At the transition-state theory on rev-vdW-DF2//r2SCAN+rVV10 level, the ligand transfer F* + TiBr4 → Br* + TiFBr3, which hands Br to a top Si atom (originally bonded to 3 O and 1 F) on α-cristobalite SiO2(101) at a surface fluorine density of 4.9 nm⁻² (cell area 1.63 nm²) (remark: r2SCAN+rVV10 missed its lab check on barriers) shows a log10 of the rate of crossing the barrier in s⁻¹ (from the gas at 1 Torr, per free site, 150 °C) of -12.8, a log10 of the rate of crossing the barrier in s⁻¹ (from the gas at 1 Torr, per free site, 250 °C) of -10.3, a log10 of the rate of crossing the barrier in s⁻¹ (from the gas at 1 Torr, per free site, 350 °C) of -8.6, a log10 of the rate constant of crossing the barrier in s⁻¹ (from the adsorbed state, 150 °C) of -3.5, a log10 of the rate constant of crossing the barrier in s⁻¹ (from the adsorbed state, 250 °C) of -0.6 and a log10 of the rate constant of crossing the barrier in s⁻¹ (from the adsorbed state, 350 °C) of 1.4.